{"formula": "ordered ZrSe1.5S1.5", "sg": "Pm, #6", "xc": "hybrid DFT (HSE06)", "theoretical bandgap energy [eV]": 1.45}
{"formula": "PX-phase PTO", "xc": "hybrid DFT (HSE06)", "theoretical bandgap energy [eV]": 3.51}
{"formula": "CsRbS", "sg": "Pnma, #62", "xc": "hybrid DFT (HSE06)", "theoretical bandgap energy [eV]": 3.28}
{"formula": "Pb2Sc14N10S3", "sg": "P-6m2, #187", "xc": "DFT (r2SCAN)", "theoretical bandgap energy [eV]": 0.00}
{"formula": "La2MgNi2", "sg": "P4/mbm, #127", "xc": "DFT (r2SCAN)", "theoretical bandgap energy [eV]": 0.00}
{"formula": "Ba4Sr12LaAsS16", "sg": "P-1, #2", "xc": "hybrid DFT (HSE06)", "theoretical bandgap energy [eV]": 2.14}
{"formula": "Mg11BeSnSi11As24", "sg": "P1, #1", "xc": "r2SCANh", "theoretical bandgap energy [eV]": 1.96}
{"formula": "Lu2Fe3O7", "sg": "Pnnm, #58", "xc": "hybrid DFT (HSE06)", "theoretical bandgap energy [eV]": 0.85}